Calculated properties

## PuGe₃ in Pm3̄m, #221, point defect Si_{Ge}, dopant: Si, 8.33%
PBEsol results
remark: not the ground state
unit-cell parameter a: 4.170 Å
mean dopant-site bond length (CN = 12): 2.930 Å
per-atom volume change ΔV/V0: -0.960 %

## CuSn₂ in Fm3̄m, #225
r2SCAN results
remark: doubtful
DOS near EF (about ±0.4 eV): 0.489 states/eV per atom

## CaYAu2Ga4 in Amm2, neutral Ga vacancy (site 1 of 2), 32-atom cell
BEEF-vdW results
DOS near EF (about ±0.4 eV): 0.357 states/eV per atom

## VNbO4 in Pbcn, (010) surface, 17.2 Å film
HSE06 results
remark: doubtful: the cells may differ in a second way, such as a distortion that only some of them made, so their differences needn't come from the stated change
ionization potential: 5.45 eV

## Sr3Zn3Ga in P-1, (010) surface, 11.1 Å film
rev-vdW-DF2 results
work function: 2.47 eV

## Sc₆As₃SeS₂ in C2/m, #12
r2SCAN+SOC results
DOS near EF (about ±0.4 eV): 0.389 states/eV per atom

## HfAuAl in F4̄3m, #216, neutral point defect Hf_{Al}, periodic cell with 48 atoms
HSE06 results
theoretical maximum bandgap in the neighbourhood of the Fermi energy: 0.371 eV
theoretical energy gap between occupied and unoccupied states: 0.077 eV
total spin moment per cell: 1 Bohr magnetons
maximum local spin moment: 0.438 Bohr magnetons

## cotunnite HfO2 in Pnma
r2SCAN+D3(BJ)-ATM results
theoretical maximum bandgap in the neighbourhood of the Fermi energy: 3.968 eV
theoretical energy gap between occupied and unoccupied states: 3.968 eV
experimental value: HfO2 (phase not stated): band gap 5.6 eV

## TiTaCo₄Ni₂ in Pmm2, #25
r2SCAN results
remark: doubtful
V/N: 11.7 Å³/atom

## ordered In₂.₅Al₀.₅N₂P in P3m1, #156
WC results
DOS near EF (about ±0.4 eV): 0.098 states/eV per atom

## Y₈ZnP₃Te₄ in R3̄m, #166
r2SCAN results
unit-cell parameter a: 8.321 Å
c lattice constant: 21.07 Å

## antimony sulfide bromide in Pnma, #62, neutral point defect S_{Sb}, 24-atom simulation cell, with respect to the elemental phases
rVV10 results
energy of formation: 1.98 eV

## Pt₃Si in C2/m, #12, point defect Sn_{Si}, 1 out of 8
PET-MAD-S 1.6 (machine-learned potential) results
substitution energy: 1.23 eV

## Ru₃Rh₂CoAl₆ in C2/m, #12, point defect Pd_{Ru} (site 1 of 2), 1 out of 6
r2SCAN results
DOS near EF (about ±0.4 eV): 0.245 states/eV per atom

## Nb₄RhPt₃ in P4/mmm, #123, (110) slab, 7.9 Å thick film
r2SCAN results
surface energy γ: 2.59 J m-2

## ZnV2O4 in P3m1, neutral O vacancy (site 5 of 12), 42-atom cell
r2SCAN results
DOS near EF (about ±0.4 eV): 0.370 states/eV per atom
degree of spin polarisation around EF: 99.64 %
total spin moment per cell: 24 Bohr magnetons
maximum local spin moment: 1.721 Bohr magnetons

## ZrMoSi in Pnma, #62, (001) slab, 4.1 Å thick film
optB88-vdW results
DOS near EF (about ±0.2 eV): 1.029 states/eV per atom

## Mg3AlB8 in P6/mmm, neutral H interstitial, 48-atom cell, from the pure elements
PBEsol results
energy of formation: 0.67 eV

## Mn₃Zn₂Ga₂ in C2/m, #12, (100) slab, 4.5 Å thick film
HSE06 results
DOS near EF (about ±0.2 eV): 0.463 states/eV per atom
maximum local spin moment: 3.917 Bohr magnetons

## Co5Cu2 in R-3m, (11-20) surface, 6.2 Å film
LDA results
magnetic moment: 1.21 μB per atom

## L12 FePt₃ in Pm3̄m, #221
PBEsol+DMFT results
remark: not the ground state
largest long-lived d-shell local moment in the paramagnetic state: 2.937 Bohr magnetons
largest instantaneous d-shell magnetic moment: 3.073 Bohr magnetons

## MgCd₂S₂Te in P3m1, #156
PBEsol results
B0: 50 GPa

## CsO₃Cl in R3m, #160, (112̄0) slab, 9.5 Å thick film
HSE06@PBE results
theoretical Eg^dir: 6.914 eV

## Ti₃GeN in Cmcm, #63, neutral point defect V_{Ti} (14-fold site), 30-atom simulation cell, with respect to the elemental phases
MACE-MPA-0 (machine-learned potential) results
energy of formation: 3.01 eV